DFT results

Calculations on the N_O defect in polar orthorhombic hafnium dioxide (Pca21) (charge +2, spin 1/2, on the O site with 3 Hf at a mean 2.10 Å, about C1 symmetry, nucleus: O with 3 Hf at 2.05 to 2.14 Å, 2.54 Å from the atom with the most spin) with r2SCAN on HSE06 geometries (remark: the electron may be partly the host's own; in a test radical the isotropic part was over 25% off the all-electron value) yield an isotropic ¹⁷O HFCC of -12.7 MHz and a ¹⁷O dipolar hyperfine coupling T (A∥ = a_iso + 2T) of -6.80 MHz.
With r2SCAN on HSE06 geometries, we obtain for the Pt_i defect in quartz (silicon dioxide) (P3221) (charge -1, spin 1/2, about C1 symmetry, nucleus: O with 2 Si at 1.62 to 1.63 Å and 1 Pt at 2.34 Å, 2.34 Å from the atom with the most spin) (remark: this charge is never the stable one; in a test radical the isotropic part was over 25% off the all-electron value) an isotropic ¹⁷O HFCC of -33.2 MHz and a ¹⁷O dipolar hyperfine coupling T (A∥ = a_iso + 2T) of -4.13 MHz.
Calculations on N on O's site next to a vacancy of Al in α-Al2O3 (R-3c) (charge -1, spin 1/2, about C1 symmetry, nucleus: O with 3 Al at 1.76 to 1.83 Å, 2.76 Å from the atom with the most spin) with DD-PBE0 on HSE06 geometries yield an isotropic ¹⁷O HFCC of -2.78 MHz, a ¹⁷O dipolar hyperfine coupling T (A∥ = a_iso + 2T) of -1.91 MHz, a CQ(¹⁷O) of 3.12 MHz and a N↑ − N↓ in the atom's Voronoi cell of 0.010 electrons.